amorphous InGaZnO4 (cooled at 3 K/ps), O atom (bonded to 3 Ga; 3.29 Å from the defect) at an O vacancy holding one H (charge -1; as H on metal; the missing O was bonded to 2 In and 1 Zn; nearest metals Zn at 1.4 Å, Ga at 1.5 Å, In at 2.4 Å, Zn at 2.9 Å and Zn at 3.5 Å)
functional: HSE06 on r²SCAN geometries
remark: such values missed their lab check; a learned potential made the glass; metals trap two of the electrons, and in HSE06 such forms are almost never as stable as charge +1
¹⁷O quadrupole coupling constant (C_Q): 5.21 MHz